Simulation summary

Compound	Case	Functional	Remark	⁶⁷Zn C_Q [MHz]
amorphous InGaZnO4 of low density (5.24 g/cm³)	Zn atom (bonded to 4 O at 1.88 to 2.13 Å), defect-free, quenched sample 3	HSE06 on r2SCAN geometries	such values missed their lab check; a learned potential made the glass	-26.2